scalar-relativistic r²SCAN run on neutral Ti atom interacting with a neutral Ru atom in vacuum, lowest state identified, negative values mean the ruthenium end is negative finished: dipole moment (1.2 Å apart) = -2.87 D, dipole moment (1.3 Å apart) = -2.14 D, dipole moment (1.4 Å apart) = -1.72 D, dipole moment (1.5 Å apart) = -1.50 D, dipole moment (1.6 Å apart) = -1.38 D
scalar-relativistic MP2 run on neutral Sr atom interacting with a neutral Te atom in vacuum, lowest state identified, spin-unrestricted SCF (remark: unlike r2SCAN's) finished: net number of unpaired spins (0.4 Å apart) = 0.00, net number of unpaired spins (0.45 Å apart) = 2, net number of unpaired spins (1.4 Å apart) = 0.00
ωB97M-V//ωB97X-D3(BJ) run on gaseous P(CF3)2⁺, rearranged, cation of: bis(trifluoromethyl)phosphorus finished: ground-state spin multiplicity = 1
RPBE run on face-centred cubic Rh(111) contact with a 4-atomic-layer rocksalt-structure TaC(001) interlayer, films in order from the bottom, supercell of 5/3/5 surface cells, strained ≤ 2.9% to match, close-packed rows of each film at 14° then 14° to those of the film below, no misorientation between the two leads (remark: the same calculation in r2SCAN missed its lab check; an idealized interface) finished: work of adhesion (between the TaC and the upper Rh) = 2.47 J/m²